Compound	Method	Remark	Adsorption energy at the step foot, relative to the free atom (negative = bound) [eV]
a single Pd adatom at a close-packed step of Ta(110)	RPBE	the same calculation in r2SCAN+rVV10 missed its lab check on metal adatoms	-4.612
Zn adatom at a close-packed Au(100) step	r²SCAN+rVV10	this method missed its lab check on metal adatoms	-2.209
isolated Al adatom at the B-type step (triangular microfacet) on Ru(0001)	DFT-PBEsol	the same calculation in r2SCAN+rVV10 missed its lab check on metal adatoms	-5.266
W adatom at a close-packed Rh(100) step	r²SCAN+rVV10	this method missed its lab check on metal adatoms; the adatom is metastable, as it's lower once it enters or rearranges the surface; the program warned about an electronic state; the slab's magnetism may be an artefact	-7.951
W adatom at a close-packed V(110) step	DFT-PBEsol	the same calculation in r2SCAN+rVV10 missed its lab check on metal adatoms; the adatom is metastable, as it's lower once it enters or rearranges the surface	-8.269
isolated Mo adatom at the B-type step (triangular microfacet) on Os(0001)	DFT-PBEsol	the same calculation in r2SCAN+rVV10 missed its lab check on metal adatoms	-6.768
Al adatom at a close-packed Pt(100) step	DFT-PBEsol	the same calculation in r2SCAN+rVV10 missed its lab check on metal adatoms	-6.369